DFT results

r2SCAN meta-GGA run on tetragonal Ga4V2Ag in I4/mmm finished: mass density = 7.451 g/cm^3, a-axis lattice constant = 6.453 Å, mean Ag-site bond distance (CN = 4) = 2.620 Å
DFT (PBEsol) run on K2GeSnBi2 in P3m1 finished: mass density = 5.350 g/cm^3, mean nearest-neighbour (NN) spacing = 3.103 Å, a-axis lattice constant = 4.349 Å, lattice parameter c = 13.03 Å, mean Ge-site bond distance (CN = 3) = 2.850 Å
r2SCAN meta-GGA run on trigonal ZnCo2HfGe2 in P-3m1 finished: mass density = 10.03 g/cm^3, mean nearest-neighbour (NN) spacing = 2.455 Å, a-axis lattice constant = 3.972 Å, lattice parameter c = 6.142 Å, mean Hf-site bond distance (CN = 14) = 2.976 Å
r2SCAN+rVV10 run on trigonal CrV2S6 in P-31m finished: mass density = 3.612 g/cm^3, mean nearest-neighbour (NN) spacing = 2.356 Å, a-axis lattice constant = 5.685 Å, lattice parameter c = 5.687 Å, mean nearest-neighbour (NN) distance of vanadium for a coordination number of 6 = 2.355 Å, mean nearest-neighbour (NN) distance of chromium for a coordination number of 6 = 2.360 Å
r2SCAN meta-GGA run on monoclinic Y6Sb3TeSe2 in C2/m finished: mass density = 5.880 g/cm^3, mean nearest-neighbour (NN) spacing = 2.980 Å, a-axis lattice constant = 13.55 Å, lattice constant b = 6.066 Å, lattice parameter c = 8.574 Å, conventional-cell β = 108.3 deg
r2SCAN+rVV10 run on trigonal Pt3S4Se2 in P3m1 finished: mass density = 8.254 g/cm^3, mean nearest-neighbour (NN) spacing = 2.424 Å, a-axis lattice constant = 3.609 Å, lattice parameter c = 15.54 Å, mean Pt-site bond distance (CN = 6) = 2.432 Å
r2SCAN meta-GGA run on tetragonal InRh4NbMg2 in P4/mmm finished: mass density = 9.004 g/cm^3, mean nearest-neighbour (NN) spacing = 2.698 Å, a-axis lattice constant = 4.369 Å, lattice parameter c = 6.453 Å, mean Nb-site bond distance (CN = 8) = 2.680 Å
r2SCAN meta-GGA run on rhombohedral BiSr2I in R-3m finished: mass density = 5.129 g/cm^3, mean nearest-neighbour (NN) spacing = 3.385 Å, a-axis lattice constant = 4.919 Å, lattice parameter c = 23.69 Å, mean Sr-site bond distance (CN = 6) = 3.467 Å